GaN, F–Mn complex (F<sub>N</sub>–Mn<sub>Ga</sub>), charge -1, spin 5/2, about C1 symmetry, nucleus: F with 2 Ga at 1.88 to 2.13 Å and 1 Mn at 2.09 Å, part of the defect, 2.09 Å from the atom with the most spin by HSE (remark: in a test radical the isotropic part was over 25% off the all-electron value) => principal ¹⁹F hyperfine value (smallest in size) 69.8 MHz, principal ¹⁹F hyperfine value (middle in size) 80.7 MHz, principal ¹⁹F hyperfine value (largest in size) 103 MHz, core-polarization part of the isotropic ¹⁹F hyperfine coupling -5.42 MHz
C-type Y<sub>2</sub>O<sub>3</sub>, F–N complex (F<sub>O</sub>–N<sub>O</sub>), charge -1, spin 1/2, about C1 symmetry, nucleus: F with 4 Y at 2.30 to 2.46 Å, part of the defect, 2.32 Å from the atom with the most spin by HSE (remark: this charge is never the stable one; in a test radical the isotropic part was over 25% off the all-electron value) => principal ¹⁹F hyperfine value (smallest in size) 191 MHz, principal ¹⁹F hyperfine value (middle in size) 194 MHz, principal ¹⁹F hyperfine value (largest in size) 280 MHz, core-polarization part of the isotropic ¹⁹F hyperfine coupling -15.1 MHz